Calculated properties

PBE+D3(BJ) run on AgBiS2 (11-20) (R-3m), d_slab = 8.0 Å (remark: doubtful: it includes the strain energy of another functional's geometry) finished: surface energy σ = 0.76 J m-2
DFT (PBEsol) run on CdSnSbBi (R3m), (11-20) surface, 7.0 Å film finished: surface energy σ = 0.40 J m-2
DFT (LDA) run on ZrSiS (P4/nmm), (100) surface, 5.3 Å film finished: surface energy σ = 2.07 J m-2
DFT (PBE) run on GeSiCSn (R3m), (11-20) surface, 5.7 Å film finished: surface energy σ = 1.07 J m-2
RPBE run on InGaN2 (100) (Pmn21), d_slab = 5.0 Å (remark: doubtful: it includes the strain energy of another functional's geometry) finished: surface energy σ = 1.26 J m-2
DFT (LDA) run on VCoSi (110) (F-43m), d_slab = 7.7 Å (remark: doubtful: it includes the strain energy of another functional's geometry) finished: surface energy σ = 3.15 J m-2
DFT (PBE) run on Na2Zn (101) (I4/mcm), d_slab = 4.5 Å finished: surface energy σ = 0.28 J m-2
MACE-MPA-0+D3(BJ) (machine-learned potential) run on SnSiO4 (110) (C2221), d_slab = 15.3 Å finished: surface energy σ = 0.57 J m-2
DFT (PBE) run on Rh (111), d_slab = 10.9 Å finished: surface energy σ = 2.05 J m-2
DFT (PBE) run on Ga3AlP3As (11-20) (R3m), d_slab = 3.9 Å (remark: doubtful: it includes the strain energy of another functional's geometry) finished: surface energy σ = 0.59 J m-2
PET-MAD-S 1.6 (machine-learned potential) run on GaB2As3 (Cmc21), (110) surface, 10.7 Å film finished: surface energy σ = 0.93 J m-2
non-SCC DFTB+LJ (tight binding) run on wurtzite BN (10-10), d_slab = 6.6 Å finished: surface energy σ = -1.95 J m-2
PET-OMat-S (machine-learned potential) run on Ca2ZnN2 (110) (I4/mmm), d_slab = 10.0 Å finished: surface energy σ = 0.56 J m-2
SevenNet-l3i5 (machine-learned potential) run on ilmenite-type LiNbO3 (R-3), (11-20) surface, 5.2 Å film finished: surface energy σ = 0.46 J m-2
DFT (r2SCAN) run on FeB (001) (Cmcm), d_slab = 7.4 Å (remark: doubtful: it includes the strain energy of another functional's geometry) finished: surface energy σ = 3.08 J m-2
SCAN run on GaAl2PAs2 (11-20) (P3m1), d_slab = 5.9 Å (remark: doubtful: it includes the strain energy of another functional's geometry) finished: surface energy σ = 0.93 J m-2
DFT (PBE) run on MoGeSi (010) (P21/m), d_slab = 5.1 Å finished: surface energy σ = 1.92 J m-2
revTPSS run on rocksalt PbS (001), d_slab = 6.0 Å (remark: doubtful: it includes the strain energy of another functional's geometry) finished: surface energy σ = 0.14 J m-2
MACE-MPA-0 (machine-learned potential) run on NbWSi4 (C2/m), (100) surface, 16.1 Å film finished: surface energy σ = 1.96 J m-2
DFT (r2SCAN) run on TaNbAsP (010) (Imm2), d_slab = 8.5 Å (remark: doubtful: it includes the strain energy of another functional's geometry) finished: surface energy σ = 2.68 J m-2
DFT (PBE) run on CoZn (P6/mmm), (10-10) surface, 15.5 Å film finished: surface energy σ = 1.29 J m-2
rSCAN run on alpha-LiAlO2 (11-20), d_slab = 9.8 Å (remark: doubtful: it includes the strain energy of another functional's geometry) finished: surface energy σ = 2.33 J m-2
DFT (PBEsol) run on trigonal Te (P3221), (0001) surface, 13.9 Å film (remark: doubtful: it includes the strain energy of another functional's geometry) finished: surface energy σ = 0.50 J m-2
DFT (PBE) run on CoAgIr (Imm2), (100) surface, 5.4 Å film (remark: doubtful: it includes the strain energy of another functional's geometry) finished: surface energy σ = 2.23 J m-2